Computed values

- O-vacancy complex with 2 N in place of 2 neighboring O, near the interface between amorphous Al2O3 and the amorphous InGaZnO4 beneath it, z = 0.2 Å into amorphous InGaZnO4, with z = 0 at interface 1: DFT-HSE06 (remark: one site in one model; involves a charge at which two N have bonded as N2 or its anion) net spin moment (charge state +6) 0.00 μB
- bond cleavage in CHCC* yielding CH* and C2* on the Sc/Si-terminated (010) facet of ScSi (axes chosen so that c < a < b): harmonic transition-state theory on rev-vdW-DF2 (remark: this method missed its lab check on barriers) log10 of the forward rate constant in s⁻¹ (200 °C) -1.5, log10 of the forward rate constant in s⁻¹ (300 °C) 1.0, log10 of the forward rate constant in s⁻¹ (400 °C) 2.7, log10 of the backward rate constant in s⁻¹ (300 °C, per site at unit coverages) 3.1
- gas-phase GaF3 + Si2Cl6 silylation product complex before separation into Ga(SiCl3)F2 and SiCl3F, spin-zero state: ωB97X-D3(BJ) Si-F distance (bond that the reaction forms) 1.62 Å, Si-F Mayer bond order (bond that the reaction forms) 0.99
- diamond-cubic germanium (Fd-3m), Au_Ge defect, at the measured lattice, charge -2, spin 1/2, about Cs symmetry, nucleus: Au with 4 Ge at 2.42 to 2.45 Å, part of the defect, 2.45 Å from the atom with the most spin: PBEsol on HSE06 geometries (remark: not a gapped ground state in this method; sensitive to the k-mesh) net spin on the atom (in its Voronoi cell) 0.105 electrons
- monoclinic gallium(III) oxide, (Mg_Ga + Va_Ga) complex, on a 4-coordinated Ga (⟨Ga–O⟩ = 1.84 Å) and a 6-coordinated Ga (⟨Ga–O⟩ = 2.00 Å), M = 1 μB (q = +1) and 2 μB (q = 0), metastable structure at q = +1, 0: DD-r2SCAN (remark: the same atoms are lower as another defect; may be a broken-symmetry spin state; one charge is never the lowest (negative U); the pair isn't bound at some charges) transition level above valence band (+1/0) 1.90 eV, transition level below conduction band (+1/0) 3.64 eV
- C (Fd-3m), Mg on C's site next to a vacancy of C, charge +1, spin 3/2, about C2h symmetry, nucleus: C with 4 C at 1.53 to 1.55 Å, 2.4 Å from the atom with the most spin, mean of 2 alike: r2SCAN on HSE06 geometries (remark: a state with opposed spins is lower; the ground state is unsure; in a test radical the isotropic part was over 25% off the all-electron value) isotropic ¹³C hyperfine coupling a 9.38 MHz, axial ¹³C hyperfine coupling b (A∥ = a + 2b) 1.68 MHz
- the product complex of the gas-phase ligand exchange Pt(MeCp)(CH3)3 + SiH(CH3)3 → PtH(MeCp)(CH3)2 + Si(CH3)4, singlet: ωB97X-D3(BJ) Pt-C distance (bond that the reaction breaks) 4.24 Å, Pt-C Mayer bond order (bond that the reaction breaks) 0.00, Si-H distance (bond that the reaction breaks) 3.58 Å, Si-H Mayer bond order (bond that the reaction breaks) 0.00, Pt-H distance (bond that the reaction forms) 1.54 Å, Pt-H Mayer bond order (bond that the reaction forms) 0.87
- TiSi2 (Cmcm), interstitial Cl, most stable site, Cl next to 4 Si and 3 Ti, host Si displaced off the lattice sites, Cl taken from Cl2 gas: DFT-r2SCAN (remark: not checked against measurements) solution energy (without zero-point energy) 5.99 eV, solution energy (with zero-point energy) 6.04 eV
- amorphous In2O3 (a-In2O3), H atom (of a hydroxyl; nearest O at 0.978 and 1.97 Å; its O has In at 2.15 Å (which has 6 O), In at 2.20 Å (6 O), In at 2.29 Å (6 O)) at interstitial H (charge -1; as a hydroxyl; nearest metals In at 2.6 Å, In at 2.7 Å, In at 2.7 Å, In at 2.7 Å and In at 2.9 Å): DFT-r2SCAN (remark: such values missed their lab check, which had only other elements; a learned potential made the glass; it may ionize in a larger cell; metals trap two of the electrons, and in HSE06 such forms are almost never as stable as charge +1) quadrupole coupling C_Q of ²H 0.251 MHz, field-gradient asymmetry η 0.08
- monoclinic HfO2(001) hydroxylated to 7.6 bridged OH groups/nm², Cl atom (bonded to B; accepting an H bond from O; one of 2 alike) of intact adsorbed BCl3, θ = 0.95 nm⁻²: r2SCAN on r2SCAN+rVV10 geometries Bader charge of Cl (ground state) -0.71 e, Bader charge of Cl (with the core hole, counting its charge) 0.03 e, adsorbate's gain of Bader electrons with the core hole (which overstates the charge transfer) 0.16
- a-InGaO (In:Ga = 1:1), O atom (bonded to 1 In and 2 Ga; 3.22 Å from the defect) at an O vacancy with one H 2.1 Å away (charge -1; as H on metal; the missing O was bonded to 3 Ga; the metals nearest to the vacant site are Ga at 1.7 Å, In at 1.7 Å, Ga at 2.7 Å, Ga at 3.3 Å and Ga at 3.4 Å): HSE06 on r2SCAN geometries (remark: such values missed their lab check; a learned potential made the glass; metals trap two of the electrons, and in HSE06 such forms are almost never as stable as charge +1; includes a lasting rearrangement of the glass) quadrupole coupling C_Q of ¹⁷O 5.88 MHz
- gaseous CH2=C=O, name: ketene: binary-encounter-Bethe (BEB) theory on G0W0 levels//ωB97X-D3(BJ) (remark: not checked against measurements) total electron-impact ionization cross section at 70 eV 5.63 Å², total electron-impact ionization cross section at 100 eV 5.64 Å², total electron-impact ionization cross section at 200 eV 4.67 Å², total electron-impact ionization cross section at 500 eV 2.83 Å², total electron-impact ionization cross section at 1000 eV 1.74 Å²